| compound | space group | case | functional | result |
|---|---|---|---|---|
| tetragonal VCr | No. 129 | (2,2) superlattice | DFT-PBEsol | density 7.163 g/cm³; mean distance to the nearest neighbour 2.473 Å; lattice constant a 2.867 Å; lattice constant c 5.805 Å; mean distance from V to its 8 nearest neighbours 2.514 Å; mean distance from Cr to its 8 nearest neighbours 2.473 Å |
| orthorhombic ScVAl2Sb2 | No. 22 | - | MACE-MPA-0 (machine-learned potential) | volume 19.7 Å³/atom |
| Li2Al2P2IBr | P3m1 | 2 + 2 superlattice | DFT-PBEsol | formation energy -0.19 eV/atom |
| tetragonal Cd4S2TeSe | No. 121 | - | DFT-PBEsol | lattice constant a 6.065 Å; lattice constant c 12.10 Å; density 5.375 g/cm³; mean distance to the nearest neighbour 2.591 Å; mean distance from Cd to its 4 nearest neighbours 2.627 Å |